β-Ga<sub>2</sub>O<sub>3</sub>, Cd<sub>Ga</sub>, 1×10²⁰ cm⁻³ defects of charge -1 on octahedral gallium sites, 300 K, within the RTA, free-carrier scattering omitted by HSE06 (partly with r2SCAN force constants) + T-matrix and Boltzmann transport (remark: the same calculation in r2SCAN missed its lab check on dopants that give free carriers; the defect's scattering is probably a little low) → phonon frequency at 50% cumulative lattice thermal conductivity 2.1 THz, phonon mean free path at 50% cumulative thermal conductivity 71 nm
zinc blende AlP (F-43m, No. 216), La<sub>Al</sub>, neutral defects, 1 × 10²⁰ cm⁻³, 300 K, RTA by PBEsol (partly with r2SCAN force constants) + T-matrix and Boltzmann transport (remark: the same calculation in r2SCAN missed its lab check; from a small supercell, whose images affect the defect strongly) → phonon frequency at 50% cumulative lattice thermal conductivity 3.8 THz, phonon mean free path at 50% cumulative thermal conductivity 69 nm
wurtzite GaN (P63mc), interstitial Fe, charge +3, 5 unpaired electrons, no free-carrier scattering, 1e20 defects/cm³, 300 K, relaxation-time approximation by r2SCAN + T-matrix and Boltzmann transport (remark: this method missed its lab check on dopants that give free carriers; the defect's scattering is probably a little low; leaves out scattering by the defect's spin or reorientation) → phonon frequency at 50% cumulative lattice thermal conductivity 1.8 THz, phonon mean free path at 50% cumulative thermal conductivity 1300 nm